First-principles data

Formula, Symmetry, Case, Theory, Remark, Result
aluminum diffusion along the (11-22)[1-100] symmetric tilt grain boundary in hexagonal close-packed ruthenium, -, -, PBEsol, the same calculation in r2SCAN missed its lab check, energy barrier for migration along [1-100] of the pair formed by Al on a Ru site and a Ru vacancy 2.06 eV; energy barrier for migration along [11-2-3] of the pair formed by Al on a Ru site and a Ru vacancy 1.51 eV
amorphous HfO2 with 6.7 OH per nm², -, "surface Hf atom (bonded to 6 O, and to O of the adsorbate; 3.0 Å below the adsorbate-free surface's top heavy atom) beside the adsorbed product of the step O-Hf(C5H5)(NMe2)2* + H2O → O-Hf(C5H5)(NMe2)(OH)* + HNMe2 (earlier: HfCp(NMe2)3 binds at O-H and loses NMe2 as HNMe2), coverage 0.84 per nm²", PBEsol ΔSCF on r2SCAN+rVV10 geometries, "its lab check passed, but had no case like this; one small patch, and a learned potential made the glass; the product may have lower forms; less sure for a transition metal in a compound", Hf 4f7/2 core-level shift with respect to the substrate line 0.45 eV
lone Au adatom at a square-microfaceted A step on Zn(0001), -, -, transition-state theory on RPBE with r2SCAN+rVV10's prefactor, "the same calculation in r2SCAN+rVV10 missed its lab check on barriers; only a scale, as the barrier is under 3 kT", terrace hopping rate per path at 250 °C 8e+10 s⁻¹; terrace hopping rate per path at 400 °C 1.5e+11 s⁻¹
zirconium trialuminide, "I4/mmm, tetragonal", "isolated [110] nanowire with a diameter of 1.36 nm, made, D0₂₃-type, 48 atoms per period along the axis, Al36Zr12", PBEsol on rescaled r2SCAN geometries, "functionals differ widely on its moments; its moments gain little, and may vanish with more k-points", highest atom-resolved magnetic moment 0.00 μ_B
ZrS2/In2Te3 heterobilayer with polar α-In2Se3-type In2Te3, -, "2×2 ZrS2 on the octahedral side of a √3×√3 polar layer strained to match, 30° twist, P away from ZrS2", HSE06 on r2SCAN+rVV10 geometries, not checked against measurements, valence band offset (ZrS2 VBM minus polar-layer VBM) -1.204 eV; ZrS2 VBM vs. vacuum below the polar layer -5.986 eV; conduction band offset of ZrS2 relative to the polar layer -0.399 eV; energy of the ZrS2 conduction band bottom minus the vacuum energy under the polar layer -3.978 eV
"ZnS(110) (B3 structure) with a partially dissociated H2S layer (1:1 with surface Zn, one-third present as SH + H)", -, "band of the rock of CH3 bonded to Si (mixed with the antisymmetric Si-C stretch of CH3 bonded to Si; the 3rd highest in wavenumber of 3 such; 2 modes per cell) at the reacting site after the step S-H* + SiMe3(NMe2) → S-SiMe3* + HNMe2, lateral cell size 1.2 nm²", r2SCAN+rVV10, the product may have lower forms, participation of the named motion in the band 75 %
oxygen vacancy (V_O) in the vicinity of the Al2O3/Al0.25Ga0.75N(0001) interface, -, "4.7 Å into the amorphous Al2O3 from interface 2, the N face, (000-1), of Al0.25Ga0.75N against Al2O3, total charge +1, reaction: H in the O vacancy → the vacancy + H on a nearby anion", HSE06 + transition-state theory with a kT/h prefactor, one path at one site in one model; not checked against measurements, log10 of the zero-point-energy-corrected forward reaction frequency in Hz (s⁻¹) at 125 °C -26.3; log10 of the zero-point-energy-corrected forward reaction frequency in Hz (s⁻¹) at 400 °C -10.0; common logarithm of the zero-point-corrected back-reaction rate in s⁻¹ at 125 °C 10.4; common logarithm of the zero-point-corrected back-reaction rate in s⁻¹ at 400 °C 11.7
"Si0.5Ge0.5(100)-(2×1), with one Cl on each dimer atom", -, "C atom (in C2H4; bonded to 2 H and C, and to Ge of the surface) of reacted C2H4 (inserted into a surface Ge-Si bond), coverage 0.82 per nm²", PBEsol ΔSCF on r2SCAN+rVV10 geometries, not checked against measurements; one random arrangement of the alloy; other products may be lower, C 1s core-level shift (CLS) from the line of C with bonds to 2 H and to C in gas-phase C2H4 -1.21 eV
Ga_As near the Al2O3/As-terminated GaAs(001) interface, -, "9.4 Å into the GaAs from interface 2, the lower As-terminated (001) face of GaAs against Al2O3, at a site bonded to 4 Ga", HSE06, one site in one model; not converged with the cell's size; this method missed its lab check, "vertical CTL from q = -1 to q = -2 with respect to the GaAs VBM 0.96 eV; E(q = -2, geometry of q = -1) − E(q = -2, relaxed geometry) 0.23 eV; vertical CTL from q = -2 to q = -1 with respect to the GaAs VBM 0.53 eV; E(q = -1, geometry of q = -2) − E(q = -1, relaxed geometry) 0.21 eV; ΔQ (-1/-2) 2.4 amu^½ Å"
the gas-phase protolysis NiCl2 + CH3CH2OH → Ni(CH3CH2O)Cl + HCl, -, -, ωB97X-D3(BJ), -, "distance between the Ni and Cl atoms of the reacting bond in the first reactant 2.07 Å; Mayer's bond order for the reacting nickel-chlorine bond in the first-listed reactant 1.15; Hirshfeld charge of Ni in the first reactant 0.41 e; bond distance d(H–O) (reactant 2, reacting bond) 0.96 Å; Mayer bond order (MBO) of the reactive H–O bond in the second reactant 0.98"
amorphous indium-zinc oxide (1:2 In:Zn), -, "O atom (neighbours Zn at 1.99 Å (which has 4 O), Zn at 2.09 Å (4 O), In at 2.10 Å (5 O), In at 2.25 Å (6 O); 1.68 Å from the defect) at an O vacancy (charge +2; the missing O was bonded to 2 In and 2 Zn; nearest metals Zn at 1.9 Å, In at 1.9 Å, Zn at 2.0 Å, In at 2.5 Å and Zn at 3.0 Å)", LAK with a full core hole on r2SCAN geometries, such values missed their lab check; a learned potential made the glass, chemical shift of the O K absorption edge onset vs. the same atom with the defect absent -0.76 eV; O K-edge NEXAFS centroid shift referenced to the same atom without the defect -0.22 eV
HCHO* → HCO* + H* on Ir(111) precovered with 2.9 PF3/nm², -, simulation cell of 1.03 nm² in the surface plane, RPBE//rev-vdW-DF2, the saddle is mainly another motion than the bond's breaking; the clean surface's value is doubtful, "transition-state destabilisation relative to the clean surface, both energies referenced to the gas (positive = less stable) 0.01 eV"